We ran DFT-PBEsol on In3NP2 [Imm2] and found that its average volume per atom is 21.6 Å³ per atom. We ran hybrid DFT (HSE06) on SrGaB2O6 [R-3] (-0.5% biaxial strain in the (0001) plane) and found that its average volume per atom is 11.3 Å³ per atom.